First-principles data

RuCu2AlSi (space group P4/nmm) / r2SCAN / total magnetic moment per atom 0.00 μB/atom
ScFeB4 (space group Cmmm) / r2SCAN / total magnetic moment per atom 0.00 μB/atom
CrSeCl (space group Pmmn) / r2SCAN+rVV10 (remark: the magnetic order is undecided) / total magnetic moment per atom 1.00 μB/atom
Hg2ICl (space group I4mm) / HSE06+D3 / total magnetic moment per atom 0.00 μB/atom
InAlSiO4 (space group Pna2_1) / r2SCANh / total magnetic moment per atom 0.00 μB/atom
Cs2Tc3Ge3 (space group P-6m2) / r2SCAN+rVV10 (remark: the magnetic order is undecided) / total magnetic moment per atom 0.00 μB/atom
ordered KSn0.5Ge0.5H3 (space group P2_1/m) / r2SCAN+rVV10 / total magnetic moment per atom 0.00 μB/atom
ZnBeSi2O6 (space group C222) / r2SCAN / total magnetic moment per atom 0.00 μB/atom
ScIr5P (space group P4/mmm) / r2SCAN / total magnetic moment per atom 0.00 μB/atom
NaCaTaSe2S2 (space group Pnma) / r2SCAN+rVV10 / total magnetic moment per atom 0.00 μB/atom
Zr2Rh (space group Fddd) / r2SCAN / total magnetic moment per atom 0.00 μB/atom
Ga4SnS4 (space group I-4) / r2SCAN+rVV10 / total magnetic moment per atom 0.00 μB/atom
K5V3F20 (space group P-1) / r2SCAN / total magnetic moment per atom 0.00 μB/atom
Ta6Cu4Ga3 (space group P2_12_12_1) / r2SCAN / total magnetic moment per atom 0.00 μB/atom
samarium oxyiodide (space group P4/nmm) / r2SCAN+rVV10 (remark: 4f moments left out) / total magnetic moment per atom 0.00 μB/atom
LiPb2InSe4 (space group C2/m) / r2SCAN+rVV10 / total magnetic moment per atom 0.00 μB/atom